Relaxed structures from a DFT study of the reaction WBr5* → WBr4* + Br* on Si-terminated tetragonal WSi2(112) precovered with 7.2 H per nm²

They can include metastable forms and reference structures, such as a clean host or a free molecule. Learned potentials proposed many of the starting structures, and made any amorphous part.

A slab (H9Si60W24), relaxed in rev-vdW-DF2 with the first 48 atoms held:
93
Lattice="12.8777 0 0 -3.2607 9.6582 0 0 0 25" pbc="T T F"
Si 3.079 3.092 6
Si 9.518 3.092 6
Si -0.154 6.311 6
Si 6.285 6.311 6
Si 3.051 9.531 6
Si 9.49 9.531 6
Si 5.51 2.3 6.67
Si 11.949 2.3 6.67
Si 2.276 5.519 6.67
Si 8.715 5.519 6.67
Si -0.957 8.739 6.67
Si 5.482 8.739 6.67
W 1.479 1.485 7.322
W 7.918 1.485 7.322
W 4.685 4.705 7.322
W 11.124 4.705 7.322
W 1.451 7.924 7.322
W 7.89 7.924 7.322
Si 3.887 0.671 7.973
Si 10.326 0.671 7.973
Si 0.654 3.89 7.973
Si 7.093 3.89 7.973
Si 3.86 7.109 7.973
Si 10.299 7.109 7.973
Si 3.085 3.098 8.643
Si 9.524 3.098 8.643
Si -0.148 6.317 8.643
Si 6.29 6.317 8.643
Si 3.057 9.537 8.643
Si 9.496 9.537 8.643
W 5.493 2.283 9.294
W 11.932 2.283 9.294
W 2.26 5.503 9.294
W 8.699 5.503 9.294
W -0.973 8.722 9.294
W 5.465 8.722 9.294
Si 1.462 1.468 9.946
Si 7.901 1.468 9.946
Si 4.668 4.688 9.946
Si 11.107 4.688 9.946
Si 1.435 7.907 9.946
Si 7.874 7.907 9.946
Si 3.893 0.676 10.616
Si 10.332 0.676 10.616
Si 0.66 3.896 10.616
Si 7.099 3.896 10.616
Si 3.866 7.115 10.616
Si 10.304 7.115 10.616
W 3.079 3.078 11.29
W 9.506 3.087 11.341
W -0.17 6.315 11.293
W 6.287 6.313 11.339
W 3.044 9.53 11.306
W 9.49 9.513 11.288
Si 8.66 5.557 11.845
Si 5.5 2.286 11.884
Si 11.934 2.282 11.927
Si -0.969 8.742 11.881
Si 5.488 8.711 11.92
Si 2.267 5.508 11.956
Si 1.475 1.447 12.726
Si 7.872 1.466 12.718
Si 4.632 4.672 12.726
Si 11.186 4.655 12.676
Si 7.911 7.938 12.666
Si 1.448 7.9 12.75
W 3.891 0.688 13.24
W 10.358 0.665 13.232
W 0.687 3.914 13.169
W 7.096 3.897 13.24
W 10.334 7.151 13.226
W 3.888 7.13 13.253
Si 3.039 3.085 13.883
Si 6.171 6.204 13.922
Si -0.133 6.256 13.877
Si 2.966 9.541 13.892
Si 9.501 9.467 13.886
Si 9.482 2.885 13.982
Si 9.199 5.163 14.171
Si -0.473 2.114 14.481
Si 5.356 2.527 14.514
Si -0.674 8.547 14.517
Si 5.227 9.069 14.517
Si 2.279 5.506 14.612
H 7.087 7.087 14.766
H 10.363 0.115 14.899
H 3.573 0.58 14.96
H 7.002 3.731 14.981
H 9.989 6.652 14.954
H 3.801 7.113 14.997
H 5.34 2.417 16.01
H -0.783 8.518 16.013
H 5.255 8.972 16.014
